monoclinic zirconia, O–Nb defect pair (O_i–Nb_Zr), charge -2, spin 1/2, about C1 symmetry, nucleus: Zr with 8 O at 2.08 to 2.52 Å, 3.39 Å from the atom with the most spin by r²SCAN on HSE06 geometries (remark: not checked against measurements) → quadrupole coupling eQVzz/h of ⁹¹Zr 36.4 MHz
zirconium silicate (I41/amd, tetragonal), Al replacing Si, charge 0, spin 1/2, about Cs symmetry, nucleus: Zr with 8 O at 2.10 to 2.36 Å, 2.36 Å from the atom with the most spin by PBEsol on HSE06 geometries (remark: a lower, rearranged state exists) → quadrupole coupling eQVzz/h of ⁹¹Zr -13.8 MHz, net spin on the atom (in its Voronoi cell) -0.008 electrons